hexagonal TaSi2 (P6222, hexagonal), point defect Fe_Si / DFT (r2SCAN) (remark: not checked against measurements) / dissolution energy of Fe with elemental bulk Fe and Si as reference states: 1.14 eV
zinc-blende BP (F-43m), interstitial Cl, charge +1 / hybrid DFT (HSE06) (remark: from a small supercell, whose images affect the defect strongly) / minimum chlorine–boron separation r_min: 1.73 Å / bond-stretching force constant k between Cl and its nearest B neighbor: 19.1 eV/Å² / minimum chlorine–phosphorus separation r_min: 1.93 Å / bond-stretching force constant k between Cl and its nearest P neighbor: 23.0 eV/Å² / 2nd shortest Cl-B interatomic distance around Cl: 2.33 Å / Cl–B stretching force constant for the 2nd nearest B atom: 4.8 eV/Å²
amorphous SiO2 with 4.1 OH per nm², band of the rock of CH3 bonded to O (6 modes per cell) at the reacting site after the step O-H* + Si(nPr)(OMe)3 → O-Si(OMe)3* + C3H8, 1.5 nm² cell / DFT-PBEsol (remark: not checked against measurements; one small patch, and a learned potential made the glass; the product may have lower forms) / IIR per cell (E ⊥ surface): 44 km/mol
C2H2(ads) on (Al,Ir)-terminated IrAl(110) with preadsorbed Al (15.6 nm⁻²), slab cell with a surface area of 1.02 nm² / r2SCAN+rVV10//rev-vdW-DF2 (remark: the same calculation in rev-vdW-DF2 missed its lab check on clean surfaces) / adsorbate binding energy (negative = attractive): -2.49 eV / adsorption energy difference from the bare surface (positive if weaker): 0.61 eV
reaction Cu(hfac)(vtms)* → Cu(vtms)* + hfac* on Al-terminated θ-CuAl2(001) precovered with 1.6 CH3CH(CH2)CH3 per nm², 1.83 nm² cell, hfac: hexafluoroacetylacetonate, vtms: vinyltrimethylsilane, SiC5H12 / r2SCAN+rVV10//rev-vdW-DF2 (remark: the same calculation in rev-vdW-DF2 missed its lab check on clean surfaces' barriers; the layer has a lower arrangement that the search missed) / forward barrier Ea,fwd, referenced to the adsorbed reactant: 0.35 eV / energy of the activated complex relative to the reactant in the gas phase: -3.40 eV
monoclinic HfO2 (P21/c, monoclinic), H_i–S_O center, minimum-energy configuration at every charge state / DD-r2SCAN (remark: not checked against measurements) / algebraically smallest eigenvalue of Pij, the elastic dipole tensor, in the +1 charge state with EF at the valence-band edge (positive if the crystal expands): -1.9 eV / intermediate principal component of the defect elastic dipole in charge state +1, Fermi energy at the valence-band maximum, positive for a defect that expands the host: 9.6 eV / largest principal value of the elastic dipole tensor in charge state +1 with the Fermi level at the VBM (positive for lattice expansion): 23.0 eV
bare Mo(110), band of the antisymmetric C-H stretch of CH3 bonded to Si (2 modes per cell) at the reacting site before the step Cl* + SiMe3* → SiMe3Cl (earlier: SiMe3Cl dissociates at its bond to Cl), 1.1 nm² cell / DFT-PBEsol (remark: such values missed their lab check in r2SCAN+rVV10) / intensity-weighted mean harmonic frequency: 3029 1/cm
baddeleyite (ZrO2), C_O–C_O center, charge +1, spin 1/2, on the O site with 3 Zr at a mean 2.09 Å and the O site with 3 Zr at a mean 2.09 Å, about C1 symmetry, nucleus: O with 4 Zr at 2.12 to 2.31 Å, 3.69 Å from the atom with the most spin / r2SCAN on HSE06 geometries (remark: in a test radical the isotropic part was over 25% off the all-electron value) / ¹⁷O A_iso: -7.34 MHz / ¹⁷O anisotropic hfi parameter (A∥ − a)/2: -2.07 MHz
aqueous reaction Si(CH3)2(OH)-OH + H2O (Si–O cleavage, low-k organosilicate cluster model), associative route in pure H₂O, 3 explicit waters in addition to the reactants / LC-ωPBE-D3(BJ)/SMD//B3LYP-D4 (remark: this method missed its lab check) / free energy of the product complex with respect to the isolated reactants at 25 °C: 13.2 kJ mol⁻¹
S-decorated V_O near the interface between the (100) face of orthorhombic Hf0.5Zr0.5O2 and amorphous SiO2, depth into orthorhombic Hf0.5Zr0.5O2 from interface 1: 0.3 Å / TASK (remark: one site in one model; shallow levels aren't counted; the passivant doesn't stay bonded at the defect; the defect moves or rebonds away from this site; includes a wider rearrangement of the stack; a more oxidized form may be more stable; a charge that is stable in HSE06 wasn't tried in r2SCAN; its depth differs with its charge) / stable charge state with the Fermi level at the VBM of orthorhombic Hf0.5Zr0.5O2: 6 e / stable charge state with the Fermi level at the CBM of orthorhombic Hf0.5Zr0.5O2: -1 e
bixbyite In2O3, F_i–Ga_In center, charge 0, spin 1/2, on the In site with 6 O at a mean 2.18 Å, about C1 symmetry, nucleus: Ga with 6 O at 1.93 to 2.12 Å, part of the defect, 1.95 Å from the atom with the most spin / PBEsol on HSE06 geometries / ⁶⁹Ga quadrupole coupling constant: -21.8 MHz / net spin within the atom's Voronoi cell: -0.006 electrons
a 6-layer stack of MoS2 in AbA CaC BcB CaC AbA BcB stacking, sites lettered from the bottom, anions in capitals / rev-vdW-DF2 with spin-orbit coupling (remark: not checked against measurements) / average electrostatic potential at the atoms of layer 2 relative to those of layer 1 (layers numbered from the bottom): 71.5 mV / average electrostatic potential at the atoms of layer 3 relative to those of layer 2 (layers numbered from the bottom): 62.3 mV / average electrostatic potential at the atoms of layer 4 relative to those of layer 3 (layers numbered from the bottom): -62.2 mV / average electrostatic potential at the atoms of layer 5 relative to those of layer 4 (layers numbered from the bottom): -63.5 mV / average electrostatic potential at the atoms of layer 6 relative to those of layer 5 (layers numbered from the bottom): -71.5 mV
product complex of the gas-phase abstraction Al(N(CH3)2)3 + O → Al(CH3NCH2)(N(CH3)2)2 + OH, 2S+1 = 3 / PW6B95-D3(BJ)//ωB97X-D3(BJ) (remark: not checked against measurements) / H − H(separated reactants) at 298 K: -361.4 kJ mol⁻¹
amorphous 2:3:1 indium-gallium-zinc oxide, hydroxyl's O at interstitial H (charge +1) / LAK ΔSCF on r2SCAN geometries (remark: a learned potential made the glass; some sites aren't minima in HSE06; some sites include a lasting rearrangement of the glass) / O 1s binding energy shift scatter (1σ, 34 sites): 0.35 eV
bare θ-TaN(0001), ending in Ta, surface Ta atom (bonded to 3 N, and to 2 C and Mo of the adsorbate; level with the adsorbate-free surface's top heavy atom) beside reacted Mo(CO)6 (split into C5MoO5 (on Ta) and CO (on Ta)), surface coverage 1.12 nm⁻² / r2SCAN ΔSCF on r2SCAN+rVV10 geometries (remark: its lab check passed, but had no case like this; the surface is metastable, as it has a lower form; other products may be lower) / Ta 4f7/2 core-level shift with respect to the substrate line: -0.33 eV / Ta 4f7/2 initial-state shift vs. the substrate line: -0.14 eV / Ta 4f7/2 XPS shift due to final-state effects, measured from the substrate's own peak: -0.19 eV
Al2O3-on-GaN heterostructure with (0001) substrate orientation, added F atom (bonded to 2 Ga at 2.06 to 2.16 Å with an angle of 121°; 1.3 Å into the GaN from the interface at the Ga face (0001) of GaN) at an N vacancy with added F (charge +2; 1.3 Å into the GaN from the interface at the Ga face (0001) of GaN) in a stack / HSE06 ΔSCF (remark: atoms' shifts narrowly missed their lab check; one small model of the interface; the glass has partly ordered) / F 1s core-level energy below the GaN valence band maximum, with one-point calibration to experiment: 685.27 eV
the reaction Ti(CH3CH(CH3)O)* → Ti(CH3C(CH3)O)* + H* on Si/Ti-terminated C54-TiSi2(131) (axes a < b < c) / optB88-vdW//rev-vdW-DF2 (remark: the same calculation in rev-vdW-DF2 missed its lab check) / forward barrier Ea,fwd, referenced to the adsorbed reactant: 1.01 eV
α-GaN, Mn_Ga–Ca_Ga center, charge -1, spin 2, about Cs symmetry, nucleus: N with 1 Mn at 1.87 Å, 2 Ga at 1.91 Å and 1 Ca at 2.26 Å, 1.87 Å from the atom with the most spin / DD-PBE0 on HSE06 geometries / isotropic part of the nitrogen-14 hyperfine tensor: -0.77 MHz / dipolar hyperfine coupling T of ¹⁴N (A∥ = A_iso + 2T): -1.89 MHz / ¹⁴N quadrupole coupling constant e²qQ/h: -2.19 MHz / net spin within the atom's Voronoi cell: -0.030 electrons
adsorbate-free Ir (111) facet, C atom (bonded to 3 H and N; one of 4 alike) of intact adsorbed SiMe2(NMe2)2, surface coverage 0.98 nm⁻² / RPBE ΔSCF on r2SCAN+rVV10 geometries (remark: not checked against measurements) / work-function-corrected C 1s BE shift (adsorbate-free surface Φ added) relative to C bonded to 3 H and N in gas-phase Me2Si(NMe2)2: -0.10 eV
amorphous oxide of In and Ga in the atomic ratio 2:1, O atom (bonded to 4 In at 2.19 to 2.30 Å), melt-quench model no. 3, without defects / r2SCAN with semicore states (remark: such values missed their lab check; a learned potential made the glass) / ¹⁷O quadrupolar coupling constant C_Q: 1.67 MHz
H2 on the Al/Co-terminated (110) surface of CoAl at an initial CH3 coverage of 7.7 nm⁻², slab cell with a surface area of 0.91 nm² / rev-vdW-DF2 (remark: this method missed its lab check on clean surfaces; it may split as it lands) / adsorbate binding energy (negative = attractive): -0.07 eV
(2×1)-reconstructed Ge(100) surface with each dimer capped by one OH and one H and all OH on the same side of the row, gain peak (mostly the O-H stretch of weakly hydrogen-bonded OH bonded to Ge and Hf) in the infrared difference spectrum (after less before, reacting groups only, field normal to the surface, 20 cm-1 line width) of the step O-H* + HfCl4 → O-HfCl3* + HCl, 1.3 nm² per periodic cell / r2SCAN+rVV10 (remark: not checked against measurements; the product may have lower forms) / increase in infrared intensity per cell (equivalent single line of the same height): 23 km/mol
amorphous oxide of In and Zn in the atomic ratio 5:1, In atom (bonded to 5 O; 3.69 Å from the defect) at an O vacancy holding one H (charge +1; as H on metal; the missing O was bonded to 3 In; nearest metals In at 1.9 Å, In at 2.0 Å, In at 2.1 Å, In at 3.6 Å and In at 3.7 Å) / DFT (r2SCAN) (remark: such values missed their lab check, which had only other elements; a learned potential made the glass) / ¹¹⁵In quadrupolar coupling constant C_Q: 235 MHz / asymmetry parameter η of the electric field gradient tensor: 0.33
clean wurtzite ZnO(10-10) slab, ordered monolayer of the thiol C12H10S (R-SH → RS* + H*, R = biphenyl-4-yl, H* on a surface anion), 2.98 × 10¹⁴ molecules/cm², 1 per cell / rev-vdW-DF2 (remark: not checked against measurements) / energy of reaction per attached molecule starting from the unfunctionalised substrate and the gas (negative if downhill): -2.65 eV / grafting energy per unit area from the vapour onto the ungrafted surface (negative = favourable): -7.9 eV/nm²